Computed values

At the DFT-PBE level, K3LuCl6 (P-31c) shows a net magnetic moment μ of 0.00 μ_B/atom.
At the r²SCAN+U level, Ba2MnOF5 (Cmmm) (remark: the magnetic order is undecided) shows a net magnetic moment μ of 0.44 μ_B/atom.
According to DFT-r2SCAN, SrZrTeO6 (P312) has a net magnetic moment μ of 0.00 μ_B/atom.
According to r²SCAN+rVV10, Rb3As2I9 (P-3m1) has a net magnetic moment μ of 0.00 μ_B/atom.
According to DFT-HSE06, TiReF8 (Cmmm) has a net magnetic moment μ of 0.00 μ_B/atom.
At the DFT-HSE06 level, Cs5I4Br (Cmmm) shows a net magnetic moment μ of 0.00 μ_B/atom.
According to DFT-PBE, TaIr (Pm-3m) has a net magnetic moment μ of 0.00 μ_B/atom.
At the r²SCAN+rVV10 level, BeGe2Te (R3m) shows a net magnetic moment μ of 0.00 μ_B/atom.
According to r²SCANh, perovskite-type RbTaO3 has a net magnetic moment μ of 0.00 μ_B/atom.
According to DFT-PBE, RbNbMo2Te3 (P21/m) has a net magnetic moment μ of 0.00 μ_B/atom.
According to DFT-PBE, double perovskite Ca2CrWO6 has a net magnetic moment μ of 0.20 μ_B/atom.
According to DFT-r2SCAN, CsCu4S4I (Cmmm) has a net magnetic moment μ of 0.00 μ_B/atom.
According to DFT-r2SCAN, Zr5Pt3O (P63/mcm) has a net magnetic moment μ of 0.00 μ_B/atom.
According to DFT-r2SCAN, LuMoO4(OH) (P21/c) has a net magnetic moment μ of 0.00 μ_B/atom.
According to r²SCAN+rVV10, KNaPrTaO5 (P4/nmm) (remark: 4f moments left out) has a net magnetic moment μ of 0.00 μ_B/atom.
According to DFT-r2SCAN, ThHfN3 (Pbam) has a net magnetic moment μ of 0.00 μ_B/atom.